Relaxed structures from a DFT study of Au on Si's site next to Bi on Si's site in Si (Fd-3m)

They can include metastable forms and reference structures, such as a clean host or a free molecule. Learned potentials proposed many of the starting structures, and made any amorphous part.

A periodic cell (AuBiSi254, charge +1, net moment 1 μB), relaxed in r2SCAN:
256
Lattice="-10.8885 10.8885 10.8885 10.8885 -10.8885 10.8885 10.8885 10.8885 -10.8885" pbc="T T T"
Si 8.173 10.883 -8.166
Si 10.86 8.173 -8.116
Si 9.504 6.798 -6.768
Si 6.807 9.526 -6.803
Si 9.525 12.248 -6.8
Si 14.974 6.776 -6.745
Si 12.22 9.53 -6.745
Si 10.886 5.443 -5.426
Si 16.341 5.416 -5.403
Si 8.148 8.171 -5.421
Si 5.443 10.889 -5.445
Si 10.859 10.897 -5.403
Si 8.161 13.613 -5.441
Si 9.523 4.079 -4.072
Si 14.972 4.063 -4.056
Si 6.792 6.803 -4.071
Si 12.247 6.804 -4.067
Si 4.082 9.528 -4.083
Si 9.507 9.528 -4.056
Si 6.801 12.252 -4.081
Si 10.89 2.72 -2.717
Si 16.338 2.706 -2.706
Si 2.721 5.444 -2.723
Si 8.164 5.447 -2.717
Si 13.612 5.44 -2.712
Si 5.435 8.169 -2.715
Si 10.883 8.168 -2.712
Si 2.723 10.889 -2.723
Si 8.149 10.895 -2.706
Si 5.432 13.616 -2.724
Si 4.074 17.653 -1.546
Si 4.081 1.39 -1.389
Si 9.529 1.36 -1.359
Si 14.972 1.35 -1.352
Si 1.363 4.081 -1.36
Si 6.803 4.085 -1.359
Si 12.25 4.08 -1.355
Si 17.708 4.066 -1.357
Si 4.077 6.804 -1.359
Si 9.524 6.806 -1.355
Si 1.372 9.53 -1.351
Si 6.794 9.529 -1.352
Si 4.08 12.251 -1.361
Si 9.509 12.265 -1.357
Si 6.772 15.002 -1.365
Au 2.43 18.763 -0.203
Si 5.571 0.127 -0.096
Si 2.727 2.726 0.005
Si 8.191 2.748 -0.001
Si 13.612 2.717 0.001
Si 19.075 2.699 0.004
Si 0.003 5.442 0.003
Si 5.441 5.445 -0.001
Si 10.896 5.453 -0.001
Si 2.723 8.166 0.005
Si 8.161 8.168 0.001
Si 0.004 10.89 0.001
Si 5.437 10.892 0.004
Si 2.716 13.611 -0.003
Si 8.142 13.632 0.004
Si 5.382 16.387 0.003
Si 0.054 21.715 0.003
Si 9.533 -1.361 1.366
Si 1.347 1.378 1.361
Si 6.848 1.404 1.38
Si 12.25 1.355 1.358
Si 17.7 1.352 1.361
Si 4.083 4.089 1.366
Si 9.542 4.099 1.361
Si 14.975 4.077 1.358
Si 1.362 6.804 1.362
Si 6.799 6.806 1.358
Si 12.253 6.809 1.359
Si -1.356 9.527 1.359
Si 4.078 9.53 1.361
Si 9.52 9.531 1.358
Si 1.361 12.25 1.365
Si 6.796 12.256 1.361
Si 4.066 14.978 1.36
Si -1.355 20.4 1.36
Si 1.232 17.566 1.491
Si 10.889 -2.725 2.728
Si 16.334 -2.721 2.723
Si 8.178 -0.001 2.731
Si 13.609 -0.011 2.714
Si -0.017 2.734 2.725
Si 5.443 2.735 2.731
Si 10.888 2.717 2.714
Si 16.335 2.716 2.718
Si 2.719 5.446 2.728
Si 8.16 5.444 2.714
Si 13.611 5.44 2.713
Si 0.004 8.168 2.719
Si 5.433 8.165 2.714
Si 10.884 8.168 2.713
Si 2.723 10.89 2.723
Si 8.16 10.892 2.718
Si 0.001 13.61 2.725
Si 5.439 13.618 2.723
Si -2.723 16.334 2.725
Si 2.728 16.305 2.772
Si 5.602 -2.823 2.906
Si 2.62 0.159 2.906
Si 9.528 -4.084 4.089
Si 14.97 -4.078 4.081
Si 12.25 -1.363 4.085
Si 14.974 1.343 4.065
Si 9.533 1.364 4.089
Si 1.36 4.084 4.089
Si 6.808 4.09 4.089
Si 12.249 4.074 4.066
Si -1.355 6.803 4.074
Si 4.081 6.806 4.085
Si 9.518 6.805 4.066
Si 1.366 9.526 4.081
Si 6.787 9.531 4.065
Si -1.36 12.248 4.084
Si 4.081 12.252 4.086
Si 1.353 14.949 4.12
Si 6.803 14.969 4.088
Si 6.871 -1.342 4.164
Si 4.101 1.427 4.165
Si 10.891 -5.448 5.447
Si 16.332 -5.436 5.438
Si 13.611 -2.722 5.446
Si 10.891 -0.003 5.449
Si 8.165 2.722 5.447
Si 13.603 2.694 5.411
Si -0.004 5.447 5.447
Si 5.441 5.448 5.449
Si 10.875 5.431 5.414
Si 16.329 5.442 5.431
Si -2.713 8.171 5.426
Si 2.721 8.167 5.446
Si 8.138 8.159 5.412
Si 13.606 8.163 5.42
Si 0.008 10.888 5.438
Si 5.444 10.888 5.444
Si 10.885 10.885 5.431
Si -2.719 13.614 5.441
Si 8.168 13.606 5.447
Si 2.725 -2.718 5.473
Si 8.209 -2.727 5.496
Si 5.449 0.005 5.477
Si 2.717 2.766 5.496
Si 2.726 13.593 5.468
Si 14.968 -6.793 6.791
Si 6.813 -4.088 6.823
Si 12.25 -4.083 6.807
Si 4.085 -1.358 6.83
Si 9.556 -1.359 6.838
Si 1.356 1.37 6.823
Si 6.813 1.369 6.823
Si 12.25 1.359 6.803
Si 14.972 4.042 6.753
Si -1.367 4.086 6.808
Si 4.085 4.113 6.838
Si 9.527 4.084 6.803
Si -4.07 6.802 6.777
Si 1.361 6.807 6.807
Si 6.802 6.807 6.804
Si 12.235 6.791 6.756
Si -1.35 9.524 6.791
Si 4.083 9.527 6.805
Si 9.486 9.528 6.753
Si 1.358 12.237 6.818
Si 6.807 12.246 6.808
Si -4.083 12.251 6.797
Si 13.586 5.391 8.085
Si 10.835 8.142 8.086
Si -5.43 8.192 8.117
Si -2.702 10.893 8.143
Si -5.441 13.631 8.143
Si 8.175 -5.452 8.178
Si 5.45 -2.726 8.179
Si 10.907 -2.725 8.186
Si 2.718 0.006 8.179
Si 8.172 -0.001 8.176
Si -0.009 2.732 8.178
Si 5.443 2.728 8.176
Si 10.886 2.72 8.163
Si 8.163 5.443 8.163
Si -2.732 5.454 8.168
Si 2.719 5.464 8.186
Si -0.001 8.166 8.165
Si 5.445 8.168 8.166
Si 2.724 10.88 8.174
Si 8.171 10.877 8.164
Si 12.208 9.519 9.342
Si 4.088 -4.089 9.533
Si 9.534 -4.085 9.533
Si 1.354 -1.356 9.533
Si 6.809 -1.361 9.534
Si 4.082 1.365 9.534
Si 9.529 1.361 9.531
Si 1.359 4.09 9.533
Si 6.805 4.086 9.531
Si 12.246 4.079 9.523
Si -1.364 6.808 9.528
Si 4.085 6.816 9.537
Si 9.523 6.802 9.523
Si -4.055 9.525 9.499
Si 1.359 9.522 9.53
Si 6.807 9.524 9.528
Si 9.557 12.217 9.523
Si 5.454 -5.455 10.891
Si 2.722 -2.721 10.889
Si 8.171 -2.723 10.89
Si -0.012 0.01 10.891
Si 5.439 -0.005 10.888
Si 2.72 2.727 10.89
Si 8.148 2.704 10.886
Si -0.003 5.448 10.891
Si 5.445 5.449 10.89
Si 10.853 5.409 10.888
Si -2.719 8.172 10.893
Si 2.721 8.168 10.894
Si 8.166 8.161 10.886
Si 0.001 10.886 10.887
Si 5.447 10.882 10.892
Si 9.521 -6.8 12.248
Si 6.806 -4.083 12.245
Si 4.081 -1.363 12.247
Si 1.361 1.362 12.245
Si 6.795 1.351 12.25
Si -1.357 4.078 12.248
Si 4.083 4.089 12.247
Si -4.067 6.792 12.249
Si 4.085 9.523 12.249
Si 9.496 4.052 12.255
Si 1.359 6.807 12.251
Si 6.806 6.806 12.253
Bi -6.871 9.463 12.254
Si 8.162 -5.441 13.607
Si 5.445 -2.722 13.602
Si 2.722 0.002 13.602
Si 8.172 0.002 13.603
Si 0.002 2.719 13.607
Si 5.445 2.728 13.603
Si -2.711 5.428 13.614
Si 2.723 5.449 13.608
Si 6.806 -6.808 14.964
Si 4.085 -4.086 14.957
Si 1.358 -1.359 14.957
Si 6.812 -1.361 14.956
Si -1.365 1.363 14.964
Si 4.083 1.368 14.956
Si 1.358 4.09 14.963
Si 6.803 4.084 14.972
Si 5.455 0.012 16.304
Si 2.727 2.732 16.315
Si 4.091 -1.353 17.645
Si 1.357 1.374 17.666
Si -1.359 4.078 17.697
Si 2.748 0.015 19.006
Si 0.009 2.713 19.057

A periodic cell (AuBiSi254), relaxed in r2SCAN:
256
Lattice="-10.8885 10.8885 10.8885 10.8885 -10.8885 10.8885 10.8885 10.8885 -10.8885" pbc="T T T"
Si 10.783 8.183 -8.064
Si 14.966 6.79 -6.777
Si 12.209 9.531 -6.751
Si 9.519 12.248 -6.801
Si 9.459 6.801 -6.737
Si 10.88 5.448 -5.434
Si 16.331 5.429 -5.424
Si 8.117 8.168 -5.398
Si 10.858 10.897 -5.406
Si 9.524 4.082 -4.077
Si 14.972 4.072 -4.07
Si 6.772 6.802 -4.053
Si 12.246 6.806 -4.075
Si 4.077 9.531 -4.076
Si 9.502 9.527 -4.058
Si 6.801 12.253 -4.079
Si 10.895 2.727 -2.723
Si 2.72 5.437 -2.718
Si 8.16 5.444 -2.717
Si 13.614 5.445 -2.719
Si 5.424 8.17 -2.703
Si 10.882 8.167 -2.716
Si 2.722 10.899 -2.717
Si 8.151 10.894 -2.707
Si 5.441 13.62 -2.726
Si 9.54 1.365 -1.364
Si 14.97 1.357 -1.359
Si 1.363 4.07 -1.358
Si 6.804 4.078 -1.358
Si 12.253 4.087 -1.36
Si 17.702 4.071 -1.359
Si 4.073 6.801 -1.353
Si 9.522 6.806 -1.357
Si 6.792 9.532 -1.35
Si 12.245 9.527 -1.358
Si 4.081 12.265 -1.359
Si 1.365 15.01 -1.356
Si 1.373 9.534 -1.348
Au 2.484 18.615 -0.241
Si 5.591 0.116 -0.09
Si 2.726 2.709 0.005
Si 8.201 2.749 -0.001
Si 13.611 2.723 -0.001
Si 19.064 2.702 0.001
Si 0.003 5.437 -0.001
Si 5.441 5.44 -0.001
Si 10.899 5.457 -0.001
Si 2.726 8.168 0.005
Si 8.16 8.169 0.001
Si 0.004 10.899 0.001
Si 5.437 10.901 0.004
Si 10.882 10.892 0.001
Si 2.716 13.632 -0.006
Si 0.022 21.713 0.017
Si 4.061 15.025 1.339
Si 9.542 -1.362 1.365
Si 20.386 -1.367 1.379
Si 1.341 1.366 1.363
Si 6.863 1.402 1.374
Si 12.252 1.359 1.358
Si 17.685 1.36 1.36
Si 4.084 4.078 1.362
Si 9.548 4.102 1.36
Si 14.971 4.084 1.358
Si 1.369 6.801 1.352
Si 6.799 6.804 1.358
Si 12.252 6.813 1.361
Si -1.354 9.532 1.356
Si 4.081 9.535 1.36
Si 9.519 9.533 1.36
Si 1.362 12.265 1.359
Si 6.794 12.27 1.361
Si 1.125 17.698 1.45
Si 10.895 -2.725 2.731
Si 16.326 -2.723 2.726
Si 8.189 0 2.731
Si 13.609 -0.012 2.712
Si 19.035 0.005 2.731
Si -0.017 2.729 2.722
Si 5.446 2.723 2.725
Si 10.893 2.722 2.716
Si 16.329 2.722 2.718
Si 2.721 5.44 2.72
Si 8.163 5.444 2.716
Si 13.611 5.446 2.718
Si 0.019 8.17 2.703
Si 5.435 8.167 2.714
Si 10.882 8.17 2.717
Si 2.725 10.901 2.716
Si 8.157 10.899 2.719
Si -0.005 13.621 2.719
Si 5.427 13.647 2.706
Si 2.688 16.39 2.694
Si 5.613 -2.812 2.892
Si 2.631 0.117 2.869
Si 9.534 -4.088 4.091
Si 14.966 -4.082 4.086
Si 12.252 -1.36 4.09
Si 17.68 -1.362 4.094
Si 14.97 1.344 4.064
Si 4.095 1.402 4.141
Si 9.539 1.366 4.09
Si 1.363 4.078 4.082
Si 6.807 4.084 4.085
Si 12.251 4.079 4.073
Si -1.332 6.802 4.051
Si 4.08 6.804 4.078
Si 9.519 6.805 4.072
Si 1.371 9.533 4.071
Si 6.789 9.533 4.067
Si 12.248 9.524 4.078
Si 9.527 12.247 4.085
Si -1.358 12.253 4.08
Si 4.082 12.27 4.073
Si 1.355 14.996 4.075
Si 6.881 -1.345 4.16
Si 16.323 -5.443 5.446
Si 16.324 0.003 5.449
Si -2.726 2.725 5.446
Si 8.168 2.722 5.447
Si 13.609 2.696 5.411
Si 0.005 5.444 5.438
Si 5.437 5.444 5.441
Si 10.881 5.438 5.426
Si -2.676 8.168 5.396
Si 2.723 8.169 5.438
Si 8.139 8.161 5.418
Si 13.61 8.161 5.432
Si 0.014 10.894 5.43
Si 5.44 10.899 5.435
Si 10.886 10.877 5.445
Si -2.722 13.614 5.441
Si 2.72 13.625 5.437
Si 8.166 13.608 5.445
Si 10.893 -5.454 5.452
Si 2.722 -2.716 5.46
Si 8.216 -2.726 5.495
Si 13.609 -2.722 5.451
Si 5.452 0 5.468
Si 10.896 0.004 5.455
Si 2.721 2.749 5.479
Si -4.015 6.8 6.738
Si 6.812 -4.088 6.813
Si 12.251 -4.087 6.812
Si 4.086 -1.362 6.821
Si 9.561 -1.359 6.84
Si 1.358 1.365 6.819
Si 6.812 1.366 6.818
Si 12.251 1.372 6.811
Si 14.971 4.045 6.754
Si -1.355 4.081 6.802
Si 4.081 4.102 6.826
Si 9.526 4.087 6.805
Si 1.364 6.806 6.801
Si 6.793 6.805 6.798
Si 12.246 6.788 6.778
Si -1.336 9.527 6.781
Si 4.081 9.533 6.797
Si 9.491 9.518 6.77
Si -4.08 12.248 6.798
Si 6.806 12.247 6.806
Si 1.364 12.257 6.798
Si 13.631 5.414 8.098
Si 10.831 8.127 8.111
Si -5.342 8.182 8.062
Si -2.685 10.897 8.137
Si 8.173 -5.454 8.172
Si 5.453 -2.725 8.174
Si 10.91 -2.724 8.189
Si 2.718 0 8.174
Si 8.176 0.004 8.175
Si -0.001 2.726 8.174
Si 5.438 2.722 8.171
Si 10.896 2.743 8.175
Si -2.712 5.448 8.158
Si 8.146 5.438 8.159
Si 2.72 5.457 8.177
Si 0.006 8.167 8.161
Si 5.438 8.17 8.161
Si -8.151 10.823 8.191
Si 2.722 10.892 8.161
Si 8.166 10.877 8.165
Si -5.445 13.617 8.15
Si 5.446 13.601 8.173
Si -6.714 6.806 9.292
Si 4.088 -4.086 9.53
Si 9.533 -4.087 9.53
Si 6.811 -1.36 9.531
Si -1.369 1.368 9.531
Si 4.079 1.359 9.531
Si 9.532 1.372 9.53
Si -4.091 4.105 9.522
Si 1.361 4.087 9.532
Si 6.794 4.079 9.529
Si -1.354 6.806 9.525
Si 4.082 6.813 9.531
Si 9.498 6.788 9.524
Si 12.179 9.441 9.461
Si -4.03 9.531 9.488
Si 1.364 9.527 9.523
Si 6.799 9.525 9.527
Si 9.544 12.215 9.535
Si -6.804 12.254 9.508
Si 5.451 -5.45 10.889
Si 2.722 -2.723 10.888
Si 8.172 -2.722 10.888
Si 5.434 -0.011 10.888
Si -2.729 2.735 10.887
Si 2.72 2.722 10.89
Si 8.133 2.696 10.888
Si 0.002 5.445 10.892
Si 5.439 5.446 10.889
Si 10.819 5.415 10.908
Si -5.471 5.499 10.854
Si -2.707 8.172 10.889
Si 2.721 8.165 10.89
Si 8.153 8.161 10.888
Si 0.007 10.888 10.886
Si 5.44 10.884 10.888
Si 9.52 -6.804 12.245
Si 6.807 -4.082 12.245
Si 4.079 -1.367 12.249
Si 6.786 1.344 12.249
Si 1.363 1.356 12.249
Si 9.476 4.045 12.25
Si 4.08 4.084 12.25
Si -4.055 6.789 12.244
Bi -6.861 9.42 12.195
Si 4.081 9.521 12.246
Si -1.349 4.072 12.25
Si 1.362 6.802 12.256
Si 6.796 6.803 12.255
Si 8.167 -5.443 13.602
Si 5.447 -2.722 13.605
Si 2.721 -0.004 13.607
Si 8.17 0.003 13.603
Si 0.006 2.712 13.613
Si 5.439 2.722 13.608
Si -2.703 5.428 13.61
Si 2.721 5.438 13.618
Si 8.153 5.441 13.618
Si 6.807 -6.807 14.962
Si 4.088 -4.085 14.964
Si 6.815 -1.362 14.959
Si 4.082 1.36 14.964
Si -4.085 4.087 14.971
Si 1.362 4.07 14.981
Si 6.795 4.082 14.975
Si 5.451 -5.448 16.32
Si 5.452 0.004 16.315
Si 2.722 2.702 16.344
Si 4.101 -1.367 17.665
Si 1.368 1.325 17.712
Si -1.355 4.068 17.701
Si 4.077 4.084 17.687
Si 0.009 2.696 19.064

A periodic cell (AuBiSi254, charge -1, net moment 1 μB), relaxed in r2SCAN:
256
Lattice="-10.8885 10.8885 10.8885 10.8885 -10.8885 10.8885 10.8885 10.8885 -10.8885" pbc="T T T"
Si 9.52 9.524 -9.519
Si 10.82 8.163 -8.102
Si 9.48 6.806 -6.757
Si 6.8 9.526 -6.8
Si 12.211 9.53 -6.767
Si 9.521 12.249 -6.803
Si 10.882 5.443 -5.44
Si 16.327 5.428 -5.428
Si 8.129 8.164 -5.41
Si 10.863 10.892 -5.415
Si 8.162 13.611 -5.444
Si 5.447 16.327 -5.448
Si 9.525 4.082 -4.079
Si 6.779 6.805 -4.061
Si 12.246 6.804 -4.081
Si 4.079 9.53 -4.079
Si 9.506 9.525 -4.064
Si 6.802 12.249 -4.08
Si 5.443 2.739 -2.741
Si 10.893 2.724 -2.722
Si 16.332 2.714 -2.716
Si 2.72 5.441 -2.72
Si 8.163 5.446 -2.719
Si 13.612 5.444 -2.722
Si 5.428 8.169 -2.707
Si 10.885 8.166 -2.72
Si 2.722 10.896 -2.719
Si 8.155 10.889 -2.711
Si 5.443 13.615 -2.727
Si 9.535 1.365 -1.363
Si 14.971 1.355 -1.357
Si 20.416 1.354 -1.352
Si 1.361 4.076 -1.36
Si 6.806 4.084 -1.361
Si 12.252 4.086 -1.36
Si 17.69 4.082 -1.359
Si 4.075 6.803 -1.355
Si 9.525 6.807 -1.359
Si 1.368 9.533 -1.353
Si 6.795 9.53 -1.352
Si 12.249 9.524 -1.36
Si 9.53 12.243 -1.358
Si 4.081 12.261 -1.36
Si 1.364 15.001 -1.357
Au 2.416 18.608 -0.304
Si 5.578 0.123 -0.089
Si 10.891 0 -0.002
Si 2.724 2.716 0.004
Si 13.611 2.722 0
Si 19.05 2.721 -0.002
Si 8.198 2.752 0
Si 0 5.441 -0.001
Si 5.443 5.444 0
Si 10.9 5.457 0
Si 2.723 8.168 0.002
Si 8.163 8.168 0.002
Si 13.609 8.163 0
Si 0.001 10.896 0.001
Si 5.438 10.897 0.003
Si 10.89 10.884 0.001
Si 2.716 13.627 -0.004
Si 0.006 21.756 -0.002
Si 4.066 15.011 1.345
Si 9.534 -1.363 1.362
Si 1.332 1.38 1.365
Si 6.856 1.406 1.368
Si 12.25 1.359 1.359
Si 17.69 1.361 1.361
Si 4.082 4.083 1.362
Si 9.547 4.104 1.36
Si 14.97 4.084 1.361
Si 1.366 6.803 1.354
Si 6.802 6.805 1.361
Si 12.252 6.811 1.364
Si -1.359 9.53 1.358
Si 4.079 9.532 1.359
Si 9.523 9.53 1.363
Si 1.361 12.261 1.36
Si 6.798 12.261 1.362
Si 1.184 17.645 1.449
Si 10.89 -2.724 2.727
Si 16.332 -2.722 2.721
Si 8.179 0 2.726
Si 13.609 -0.015 2.708
Si 19.048 -0.001 2.722
Si -0.021 2.739 2.722
Si 5.445 2.727 2.725
Si 10.891 2.723 2.719
Si 16.33 2.72 2.719
Si 2.721 5.444 2.722
Si 8.166 5.446 2.72
Si 13.61 5.445 2.723
Si 0.013 8.169 2.707
Si 5.435 8.168 2.714
Si 10.885 8.169 2.724
Si 2.723 10.897 2.717
Si 8.159 10.894 2.721
Si -0.007 13.615 2.723
Si 5.428 13.636 2.708
Si -2.727 16.327 2.726
Si 2.683 16.349 2.718
Si 5.573 -2.807 2.853
Si 2.631 0.123 2.857
Si 9.529 -4.088 4.086
Si 14.969 -4.079 4.08
Si 6.855 -1.355 4.135
Si 12.249 -1.361 4.085
Si 14.97 1.339 4.061
Si 4.088 1.406 4.135
Si 9.532 1.364 4.087
Si 1.36 4.084 4.085
Si 6.807 4.085 4.086
Si 12.249 4.079 4.08
Si -1.34 6.805 4.058
Si 4.081 6.805 4.082
Si 9.524 6.804 4.081
Si -4.08 9.526 4.079
Si 1.369 9.53 4.074
Si 6.791 9.529 4.07
Si 12.248 9.525 4.086
Si -1.36 12.249 4.081
Si 9.528 12.246 4.086
Si 4.083 12.261 4.078
Si 1.362 14.969 4.093
Si 6.802 14.972 4.081
Si 4.073 17.669 4.104
Si 10.89 -5.449 5.447
Si 16.326 -5.439 5.441
Si 2.721 -2.719 5.45
Si 13.609 -2.722 5.447
Si 16.329 -0.001 5.444
Si 8.169 2.724 5.448
Si 13.61 2.688 5.409
Si 0.002 5.446 5.442
Si 5.441 5.446 5.446
Si 10.89 5.445 5.441
Si -2.69 8.164 5.408
Si 2.722 8.168 5.442
Si 8.143 8.165 5.423
Si 13.609 8.162 5.446
Si 0.01 10.889 5.434
Si 5.442 10.894 5.439
Si 10.886 10.882 5.45
Si -2.723 13.611 5.442
Si 8.164 13.609 5.444
Si 8.199 -2.724 5.479
Si 5.446 0 5.458
Si 10.892 0.001 5.451
Si 2.721 2.752 5.478
Si 2.717 13.604 5.452
Si 6.806 -4.088 6.809
Si 12.25 -4.085 6.809
Si 4.082 -1.363 6.813
Si 9.549 -1.361 6.828
Si 1.357 1.365 6.814
Si 6.808 1.364 6.812
Si 12.248 1.366 6.807
Si 14.965 4.037 6.756
Si -1.359 4.082 6.804
Si 4.081 4.104 6.827
Si 9.529 4.087 6.808
Si -4.037 6.806 6.76
Si 1.362 6.807 6.805
Si 6.802 6.804 6.803
Si 12.252 6.794 6.804
Si -6.798 9.524 6.799
Si -1.344 9.525 6.785
Si 4.083 9.53 6.802
Si 9.5 9.514 6.779
Si -4.083 12.249 6.8
Si 1.363 12.243 6.81
Si 6.807 12.246 6.808
Si 4.081 14.957 6.817
Si 13.64 5.403 8.11
Si -5.381 8.164 8.099
Si 10.856 8.158 8.135
Si -2.694 10.892 8.142
Si 8.168 -5.449 8.169
Si 5.447 -2.724 8.169
Si 10.902 -2.722 8.182
Si 2.719 0 8.17
Si 8.171 0.001 8.171
Si -0.001 2.724 8.172
Si 5.44 2.723 8.17
Si 10.897 2.736 8.176
Si -2.719 5.443 8.161
Si 8.161 5.445 8.169
Si 2.72 5.457 8.179
Si 0 8.166 8.164
Si 5.444 8.169 8.164
Si -8.169 10.868 8.173
Si 2.722 10.884 8.169
Si 8.17 10.882 8.165
Si -6.719 6.757 9.352
Si 4.083 -4.084 9.528
Si 9.529 -4.085 9.529
Si 6.806 -1.361 9.529
Si 4.08 1.359 9.529
Si 9.528 1.366 9.528
Si -4.075 4.081 9.53
Si 1.36 4.086 9.531
Si 6.801 4.079 9.528
Si -1.361 6.804 9.526
Si 4.085 6.811 9.532
Si 9.525 6.794 9.532
Si -4.046 9.53 9.49
Si 1.361 9.524 9.528
Si 6.807 9.525 9.528
Si 12.19 9.517 9.469
Si -6.803 12.269 9.5
Si 5.442 -5.444 10.889
Si 8.168 -2.722 10.889
Si 5.429 -0.015 10.889
Si -2.716 2.715 10.885
Si 2.72 2.722 10.89
Si 8.129 2.688 10.889
Si -0.001 5.444 10.891
Si 5.444 5.445 10.889
Si 10.83 5.403 10.919
Si -5.45 5.461 10.851
Si -2.718 8.17 10.889
Si 2.721 8.163 10.889
Si 8.167 8.162 10.888
Si 5.445 10.884 10.888
Bi -6.917 9.417 12.139
Si 9.513 -6.797 12.246
Si 6.801 -4.079 12.248
Si 6.781 1.339 12.249
Si 9.476 4.037 12.244
Si -1.351 4.069 12.249
Si 4.082 4.084 12.249
Si -4.064 6.78 12.241
Si 4.083 9.519 12.243
Si 4.075 -1.369 12.251
Si 1.364 1.355 12.25
Si 1.36 6.804 12.251
Si 6.805 6.803 12.252
Si 8.161 -5.439 13.605
Si 5.441 -2.722 13.611
Si 2.72 -0.004 13.612
Si 8.165 -0.001 13.608
Si 0.005 2.714 13.612
Si 5.439 2.72 13.61
Si -2.707 5.428 13.607
Si 2.721 5.445 13.61
Si 6.804 -6.805 14.967
Si 4.084 -4.085 14.973
Si 4.082 1.361 14.969
Si 1.361 4.082 14.97
Si 6.799 4.084 14.972
Si 5.443 -0.001 16.327
Si 2.718 2.721 16.329
Si 1.369 1.355 17.695
Si -1.359 4.076 17.697
Si 4.078 4.092 17.681
Si 0.002 2.71 19.058
